Simulation summary

[r2SCAN+rVV10] C₂H₆ on hydroxylated wurtzite-phase ZnO(0001) carrying 5.6 μ-OH groups per nm², non-dissociative adsorption, θ = 0.92 nm⁻² (remark: the slab has an unscreened polarization field): Bader net charge on the adsorbed molecule or its fragments = -0.03 e, vacuum level shift upon adsorption = 0.01 eV
[r2SCAN-D4/SMD//B3LYP-D4] conversion of H₂O₂ and SiH₃(OH) to H₂O and SiH₂(OH)₂ in an aqueous medium, 1 M in pure H2O, no dissociation, no explicit solvent waters (remark: checked against only a few measurements): Gibbs free energy change for the reaction at 25 °C = -438.2 kJ mol⁻¹
[BEEF-vdW on rescaled rev-vdW-DF2 geometries] subsurface interstitial N under the Al/Ni-terminated NiAl(110) surface, the most weakly bound atom of an adsorbed layer of 10.0 N atoms/nm² (7 per cell), with the others left on the surface, most stable site up to 2.15 Å deep (remark: the same calculation in rev-vdW-DF2 missed its lab check on pure metals; the layer reconstructs the surface, and other reconstructions may be lower; reference state: metastable, as a structure with a displaced host atom lies over 1 eV lower): energy relative to adsorbed N = 0.92 eV
[HSE06 on r2SCAN geometries] GaN (P63mc) with Sc on 2.78% of the Ga sites (1.2×10²¹ cm⁻³), periodic array of neutral dopants, at the undoped r2SCAN lattice, no spin-orbit coupling (remark: not checked against measurements): number of mobile carriers per dopant in the bands of the host = 0.00, calculated band gap E_g of the undoped host = 3.199 eV, calculated bandgap from the top of the filled bands to the bottom of the empty bands in the doped cell, on the sampled k-mesh = 3.304 eV
[HSE06 at r2SCAN's lattice] β-gallium oxide, substitutional P on the O site, O site with CN = 3, q = -1, Cs defect geometry: interatomic distance d_P–Ga from the defect P, averaged over 3 adjacent Ga atoms = 2.240 angstrom
[r2SCAN on HSE06 geometries] hexagonal boron nitride, pair made of substitutional Al on the B site and a N vacancy, at the measured lattice, charge 0, spin 1/2, about C2 symmetry, nucleus: N with 3 B at 1.45 Å, 3.13 Å from the atom with the most spin, mean of 2 alike (remark: in a test radical the isotropic part was over 25% off the all-electron value): isotropic part of the nitrogen-14 hyperfine tensor = 2.27 MHz, ¹⁴N anisotropic hyperfine constant b (A∥ = a + 2b) = 0.59 MHz
[DFT (r2SCAN)] monoclinic HfO2 in P21/c, Sn on Hf's site next to Y on Hf's site, charge -1 (remark: such values missed their lab check): O 1s E_B(defective) − E_B(pristine) in the initial-state picture for an atom 3.1 Å from the defect centre = -0.49 eV, initial-state O 1s BE shift vs. pristine bulk (one atom at 3.2 Å from the defect center, lower-valued of 2 distinct environments there) = -0.69 eV, O 1s BE(defective) − BE(pristine), initial state only, single atom, higher-valued of 2 kinds of site at 3.2 Å from the defect centre = -0.06 eV, O 1s E_B(defective) − E_B(pristine) in the initial-state picture for an atom 3.6 Å from the defect centre = 0.11 eV, O 1s E_B(defective) − E_B(pristine) in the initial-state picture for an atom 3.9 Å from the defect centre = -0.40 eV, O 1s E_B(defective) − E_B(pristine) in the initial-state picture for an atom 4.0 Å from the defect centre = 0.07 eV
[r2SCAN+rVV10] hydroxylated α-Al₂O₃(0001) surface with 15.3 nm⁻² of bridging OH, reaction O-H* + As(NMe2)3 → O-As(NMe2)2* + HNMe2 (first ligand exchange), simulation box cross-sectional area: 1.37 nm2 (remark: not checked against measurements): energy change on reactant adsorption (adsorbed minus separated) = -0.74 eV, E(separated products) − E(separated reactants) = -0.44 eV, overall reaction energy at the most favourable site found (isolated reactants → isolated products) = -0.56 eV, energy change on going from infinitely separated reactants to surface-bound products, before any desorb = 0.39 eV
[hybrid DFT (HSE06)] wurtzite aluminum nitride in P6₃mc, pair made of substitutional Li on the Al site and substitutional Li on the Al site, charge -1, spin 1/2, about C1 symmetry, nucleus: Al with 4 N at 1.85 to 1.95 Å, 1.95 Å from the atom with the most spin (remark: the ground state is unsure; the isotropic part lacks core polarization): ²⁷Al principal hyperfine constant A_ii (smallest in magnitude) = -5.12 MHz, aluminum-27 A-tensor principal value ranked second by magnitude = -10.6 MHz, principal ²⁷Al hyperfine coupling of largest magnitude = -11.3 MHz
[DFT (r2SCAN)] Si dangling bond backed by two O and one Si near the SiO₂/Si(111) interface, 1.4 Å into the amorphous SiO2 from interface 1, total charge 0, reaction: Si-H + H′2 → Si-H′ + HH′ (remark: one path at one site in one model; only H's modes are counted; the same calculation in HSE06 missed its lab check): ZPE correction to E_a,fwd with ordinary hydrogen (protium) = -0.025 eV, zero-point correction to the forward migration or reaction barrier for ²H = -0.018 eV, ZPE(transition state) − ZPE(final state) for hydrogen = -0.027 eV, ZPVE correction to the reverse reaction barrier with D = -0.019 eV, zero-point energy contribution to ΔE of reaction, with hydrogen = 0.002 eV, change in reaction energy due to zero-point energy, deuterated = 0.001 eV
[all-electron r2SCAN ΔSCF on r2SCAN+rVV10 geometries] gaseous 2,3-dimethyl-1,3-butadiene (dmbd), C atom (bonded to 3 C; one of 2 alike), molecule in vacuo: E_B(C 1s) − E_B(C 1s of C bonded to 4 H in gas-phase CH₄) = -0.20 eV
[r2SCAN+rVV10] hydroxylated bixbyite Y₂O₃(111) surface with 3.1 bridging OH/nm², band of the bend of OH bonded to three Y (the higher in wavenumber of 2 such; 2 modes per cell) at the reacting site before the step O-H* + MoO2Cl2 → O-MoO2Cl* + HCl, computational cell 1.9 nm² in area (remark: not checked against measurements): IR intensity per cell with the field normal to the surface = 5.6 km/mol
[LAK on r2SCAN geometries] amorphous In-Ga-Zn oxide (In:Ga:Zn = 1:3:6), O atom (bonded to 1 Ga and 2 Zn; 3.05 Å from the defect) at interstitial H (charge +1; as a hydroxyl; nearest metals Zn at 2.4 Å, Zn at 2.4 Å, Zn at 2.5 Å, Ga at 2.6 Å and Zn at 2.6 Å) (remark: such values missed their lab check; a learned potential made the glass): oxygen-17 quadrupolar coupling C_Q = 5.32 MHz
[rev-vdW-DF2] monolayer MoSe2 on a polar monolayer of α-In2Se3-type In2S3, 2×2 on √3×√3 cells, rotated by 30°, the polar layer strained to fit, the polar layer's dipole away from MoSe2, which lies on its sixfold side (remark: not checked against measurements; rough, as the gap is nearly or fully closed): out-of-plane electrostatic potential difference Δφ, vacuum above minus below = -1.185 V
[r2SCAN+rVV10] antiparallel bilayer of GaSe-type AlS on PtS2 sliding from AbC AccA to AbC BaaB stacking, anion positions in capital letters, lowest plane first, strained to remove the lattice mismatch (remark: not checked against measurements): sliding energy barrier per cell from AbC AccA stacking = 15.95 meV per unit cell, ΔE/A for sliding out of AbC AccA stacking = 1.468 meV/Å^2, ΔE_slide out of AbC BaaB stacking = 14.57 meV per unit cell, interlayer shear strength (τ_max) starting from AbC AccA stacking = 359 MPa
[DFT (r2SCAN)] HZO in Pc, pair made of substitutional Ga on the Hf site and substitutional Ti on the Hf site, ferroelectric orthorhombic phase with alternating (001) planes of Hf and Zr, q = -1 (remark: such values missed their lab check): O 1s BE(defective) − BE(pristine), initial state only, single atom, higher-valued of 2 kinds of site at 2.8 Å from the defect centre = -0.07 eV, O 1s E_B(defective) − E_B(pristine) in the initial-state picture for an atom 3.1 Å from the defect centre = -0.37 eV, O 1s E_B(defective) − E_B(pristine) in the initial-state picture for an atom 3.2 Å from the defect centre = -0.08 eV, initial-state O 1s BE shift vs. pristine bulk (one atom at 3.7 Å from the defect center, lower-valued of 2 distinct environments there) = -0.14 eV, O 1s BE(defective) − BE(pristine), initial state only, single atom, higher-valued of 2 kinds of site at 3.7 Å from the defect centre = -0.08 eV, initial-state O 1s BE shift vs. pristine bulk (one atom at 3.9 Å from the defect center, lower-valued of 2 distinct environments there) = -0.23 eV
[HSE06//r2SCAN+rVV10] 4H-SiC(112̄0) with 18.6 Cl per nm² adsorbed onto the initially bare surface, removal of one surface atom as SiCl3(g), periodic surface cell, 1.07 nm² in area (remark: not checked against measurements; a rebuilt layer, which a real surface needn't reach; an upper bound): E_removal (easiest site found, any ligands from the surface) = -0.13 eV
[optB86b-vdW] a bilayer of GaSe-type GaInS2 (S-Ga-In-S from the bottom) on GaSe-type GaInS2 (S-In-Ga-S from the bottom) in AbbA BccB stacking, sites lettered from the bottom, anions in capitals (remark: not checked against measurements): vertical separation between the closest atomic planes of neighboring layers = 3.050 angstrom, electrostatic potential offset between vacuum plateaus (top minus bottom) = -6.4 mV, interlayer shear mode of rigid layers = 16.2 1/cm, interlayer breathing mode of rigid layers = 28.3 1/cm, electrostatic potential offset Δφ of the upper layer relative to the lower (averaged over atomic positions) = -6.3 mV
[HSE06+rVV10 on r2SCAN+rVV10 geometries] Y single atom + V_S(top) in free-standing 1T-SnS₂ monolayer (remark: the same calculation in r2SCAN+rVV10 missed its lab check; a lower state that displaces an atom of the sheet isn't counted): −ΔE_ads at the most stable site, relative to the free atom = 7.01 eV, energy at the most stable site relative to an adatom on the pristine sheet = -1.17 eV
[RPBE//rev-vdW-DF2] C₂H₆ adsorbed on Al-terminated D023-ZrAl₃(110) (remark: the same calculation in rev-vdW-DF2 missed its lab check): surface binding energy of the adsorbate, E_b (negative if bound) = 0.08 eV, formation energy relative to CH₄(g) and H₂(g) = 0.90 eV
[RPBE on r2SCAN geometries] P substituting for Ti in amorphous Ti₄₂C₁₇N₄₁, site-averaged (remark: not checked against measurements; a learned potential made the glass; only 2 sites gave a value; sites were chosen for an easy hop of the host's atom): E_b(solute–V_Ti), neighbouring pair, positive for attraction = 0.72 eV
[PBEsol on HSE06 geometries] rocksalt magnesium oxide, substitutional Mn on the Mg site, charge +2, spin 3/2, about Oh symmetry, nucleus: Mn with 6 O at 1.93 Å, part of the defect and with the most spin (remark: not checked against measurements): nuclear quadrupole coupling constant of ⁵⁵Mn = 0.00 MHz
[HSE06 on r2SCAN+rVV10 geometries] tetragonal (P42/nmc) Hf0.5Zr0.5O2 with Zn on 3.12% of the cation sites and compensating vacancies on 1.56% of the O sites, clamped to the polar phase's (001) plane at 0% biaxial strain, in its own lowest orientation, one quasi-random Zr16Hf15ZnO63 cell (remark: the same calculation in r2SCAN+rVV10 missed its lab check): ΔE vs. polar Pca21 film = 38.6 meV per formula unit
[HSE06-D3(BJ)//r2SCAN+rVV10 with a ωB97M-V cluster correction] OH-terminated α-cristobalite SiO₂(101) with 4.9 OH nm⁻² as single silanols, reaction O-AlMeCl* + N2H4 → O-AlCl(NHNH2)* + CH4 (co-reactant's ligand exchange; following O-H* + AlMe2Cl → O-AlMeCl* + CH4; the grafted Al is bonded to one O and one OH of the surface), simulation box cross-sectional area: 1.63 nm2 (remark: not checked against measurements; includes a rearrangement of the surface): energy change on reactant adsorption (adsorbed minus separated) = -1.27 eV
[r2SCAN+rVV10] H-terminated Si₀.₅Ge₀.₅(100)-(2×1) with one H per dimer atom, reaction Si-H* + Ti(NMe2)4 → Si-Ti(NMe2)3* + HNMe2 (ligand exchange on a hydrogen-ended surface), slab model with a 1.22 nm² lateral cell (remark: not checked against measurements; a lower path may exist; one random arrangement of the alloy; the saddle covers only part of the step): activation energy from the adsorbed state = 0.56 eV, E_TS relative to separated reactants = -0.08 eV, E_a,rev (from adsorbed products) = 0.17 eV, overall reaction barrier, maximum energy rise from any state to a subsequent state, including product desorption = 0.56 eV
[r2SCAN molecular dynamics] clean amorphous InGaZnO₄ after replacing O with 2 F at 0.9 nm⁻², recoil ejection of InF from the surface, kick along the outward normal to the group InF as a whole with ligands that it shared with its neighbours, which has 3 In-O and 1 F-Ga bonds to the surface and whose In lies 1.10 Å below the highest atom, 1.16 nm² cell at 0 K, one trajectory after a recoil of 13.1 eV (remark: a learned potential made the glass): E_kin,⊥(InF) at t = 132.43 fs = 1.22 eV, E_kin,⊥(InF) at t = 174.42 fs = 0.74 eV
[r2SCAN with HSE06 band edges] zincblende zinc sulfide in F4̄3m, Si interstitial (remark: a lower state may be missing): zero-phonon energy for hole capture at a centre of charge 0 = 1.80 eV, lattice reorganization energy λ (h⁺ capture, initial q = 0) = 0.79 eV, 300 K emission peak width (FWHM) for capture of a VBM hole by the 0 charge state = 0.49 eV
[rev-vdW-DF2] Rh(hfac)(CO)2 adsorbed on Rh(211) precovered with 5.6 CH3 per nm², 1.78 nm² cell, hfac: hexafluoroacetylacetonate: net adsorbate charge (Bader partitioning of the electron density) = -1.00 e, change in work function due to adsorption = 0.71 eV, highest adsorbate normal-mode frequency (harmonic approximation) = 2961 1/cm
[LAK on r2SCAN geometries] 4H-SiC (space group P6₃mc) in which Be replaces 2.78% of the Si atoms (1.3×10²¹ cm⁻³), periodic supercell, dopant charge state q = 0, h site next to 4 C, undoped r2SCAN cell parameters, site point group 3m, SOC not included (remark: the same calculation in HSE06 missed its lab check; another form is close in energy, and other methods may prefer it): hole optical effective mass along c from the rigid bands of the pristine host at equal carrier density = 1.06 m_e, optical mass m*_opt normal to c (undoped host, rigid bands, same hole concentration) = 1.15 m_e
[DFT (r2SCAN)] tungsten disilicide in I4/mmm, Ge diffusion via vacancies, replacing silicon, with a silicon-site vacancy as its partner (remark: not checked against measurements; activation energies built on it missed their lab check): activation energy for migration within the (001) plane = 0.81 eV, upper bound on the barrier to 3D long-range migration, E_m = 1.52 eV, highest saddle-point energy for solute jumps, relative to the most stable solute–vacancy pair = 0.57 eV
[RPBE//rev-vdW-DF2] CH₃O adsorbate on Ru(0001) predosed with 1.3 cod per square nanometre, 1.59 nm² cell, cod: 1,5-cyclooctadiene (remark: the same calculation in rev-vdW-DF2 missed its lab check on clean surfaces): formation energy (gas-phase references: CH₄, H₂O, H₂) = 1.39 eV
[r2SCAN on HSE06 geometries] sinoite (disilicon dinitride oxide), pair made of substitutional Al on the Si site and substitutional P on the Si site, charge -1, spin 1/2, about C1 symmetry, nucleus: O with 2 Si at 1.61 to 1.62 Å, 3.88 Å from the atom with the most spin (remark: this charge is never the stable one; in a test radical the isotropic part was over 25% off the all-electron value): ¹⁷O Fermi contact term = -9.71 MHz, electron–nuclear dipolar coupling constant T for ¹⁷O (A∥ = A_iso + 2T) = -0.83 MHz